DFT results

With r2SCAN meta-GGA, we obtain for monoclinic ordered In$_{0.6}$Sc$_{0.4}$N (C2/m, #12) a mean atomic volume of 12 Å3/atom.